Computed values

According to TPSS, Lu$_{2}$ZrB$_{6}$ in R-3m, rhombohedral (remark: doubtful: it includes the strain energy of another functional's geometry) has a LuB$_{2}$–ZrB$_{2}$ mixing energy (P6/mmm endmembers as reference) of 0.598 meV/atom.